| Formula | Symmetry | System | expt. | Theory | Calculated band gap [eV] |
|---|---|---|---|---|---|
| HfTiO4 | Pmmm | - | HfTiO4 (orthorhombic, Pbcn): optical gap 3.42 eV (nanostructure, nanocrystalline sputtered film, allowed indirect transition, optical transmission) | HSE | 3.35 |
| Al3B5N8 | Pmm2 | - | - | HSE06@PBE | 4.14 |
| Cd6ZnSTe6 | Cm | (100)-plane biaxial strain: +1%, cell clamped out of plane | - | HSE06@PBE | 1.37 |
| rock-salt KCl | - | - | band gap 8.5 eV (rock-salt, approximate) | DFT-LDA | 5.24 |